Simulation summary

Task: estimate the r2SCAN+rVV10//rev-vdW-DF2 result for bond scission in CHCHCH* to give C2H2* and CH* on the NiSi(111) slab terminated by Ni and Si and precovered with silicon at 13.0 atoms/nm² (1.16 nm² cell) (remark: not checked against measurements).
Answer: reaction energy E_rxn, non-interacting separate adsorbates 0.12 eV

Q: What does r2SCAN+rVV10 give for the etch step (*Si)3SiH + HBr(g) → (*Si)2SiHBr + *SiH (HBr breaking the Si-Si back bond) on Si(111), with one H on each top Si atom (1.15 nm² cell)?
A: The difference in zero-point energy between the transition state and the adsorbed state (TS minus adsorbed) is -0.03 eV, the zero-point energy correction to the transition-state energy, relative to the separated reactants is -0.01 eV, the zero-point energy correction to the pre-reaction adsorption energy is 0.02 eV and the change in zero-point energy from the separated reactants to the product is 0.08 eV.

Task: estimate the transition-state theory on HSE06-D3(BJ)//r2SCAN+rVV10 result for the reaction RuO3(OH)* + H2 → RuHO3* + H2O on Cu2O(100) with 5.6 bridging OH per nm² (a model of copper's native oxide), carrying the product of O-H* + RuO4 → O-RuO3(OH)* (1.43 nm² cell, gas at 10 Pa) (remark: not checked against measurements; a higher saddle may lie on the way; a lower path may exist; a spin crossing wasn't calculated; its electronic state is in doubt; the precursor's own reaction is doubtful; with estimated vibrations).
Answer: log10 of the net rate per site in s⁻¹ at 150 °C, ignoring competing reactions -12.5, log10 of the net rate per site in s⁻¹ at 250 °C, ignoring competing reactions -9.6, log10 of the net rate per site in s⁻¹ at 350 °C, ignoring competing reactions -7.6 and log10 of the net rate per site in s⁻¹ at 450 °C, ignoring competing reactions -6.1

Q: What does r2SCAN+rVV10 give for ZnO (wurtzite), Be content 25% of cation sites ((0001) film at -2% biaxial strain, one quasi-random Zn36Be12O48 cell) (remark: not checked against measurements; linear only in small strains)?
A: The longitudinal wave velocity along the c axis at constant electric displacement is 7.08 km/s.